Computed values

Calculations on a surface Rh atom (bonded to 9 Rh, and to Cl of the adsorbate; 0.1 Å above the adsorbate-free surface's top heavy atom) beside intact adsorbed PCl3 on bare Rh(111) (coverage 1.01 per nm²) with RPBE ΔSCF on r2SCAN+rVV10 geometries (remark: its lab check passed, but had no case like this; at best metastable, as a reacted form is lower) yield a BE(Rh 3d5/2) relative to the Fermi edge with single-line experimental calibration of 306.91 eV and a rhodium 3d5/2 core-electron binding energy shift (ΔCEBE) from the same level in the substrate of -0.31 eV.